First-principles data

nitrogen (Cmcm, #63), at 4.5 GPa by HSE06+D3 -> lattice constant a 4.213 Å, b lattice parameter 5.373 Å, lattice constant c 5.159 Å, mass density 1.593 g/cc, mean nearest-neighbor separation 1.101 Å, minimum distance from N to its nearest neighbors 1.101 Å [expt.: N2 (solid) at ambient pressure: density 1.04 g/cm³ (solid state)]
Sn3Pb3S4Se2 (P3m1, #156) by GGA-PBEsol -> lowest ω_opt(Γ) (< 0 if imaginary) 30.52 1/cm
Cu3KRb2As2 (R-3m, #166) by r2SCAN+D3(BJ) -> CBM effective mass 0.47 m_e
In5AgLa (P4/mmm, #123) by r2SCAN meta-GGA -> lattice constant a 4.873 Å, lattice constant c 7.621 Å, mass density 7.533 g/cc, mean nearest-neighbor separation 3.011 Å
BiSnCaBaO6 (F-43m, #216), at 6 GPa by HSE06 hybrid DFT -> density of states N(E) averaged over approximately EF ± 0.2 eV 0.092 states/eV per atom
C6FI2N3O6 (C2, #5) by r2SCAN+D3(BJ) -> atomic volume 16 Å3/atom
MgZrPd (P-62m) by HSE06 hybrid DFT -> atomic volume 19 Å3/atom
Co5Al4Sn (P4/mmm) by PBEsol+DMFT -> largest persistent d-electron local moment in the paramagnet 0.227 μ_B, max. instantaneous d moment 1.332 μ_B, quasiparticle mass enhancement factor m*/mb 1.444
Ni2Co3Si5 (P4/mmm, #123) by r2SCAN meta-GGA -> formation enthalpy -0.3 eV/atom
Pt2HfS2Se4 (P3m1, #156) by OFR2 -> computed bandgap energy 0.4 eV
Al4N3Sb (P-4m2, #115) by BEEF-vdW -> density of states N(E) averaged over approximately EF ± 0.2 eV 0.300 states/eV per atom
MgPdGa (I4mm) by WC -> bulk elastic modulus 89 GPa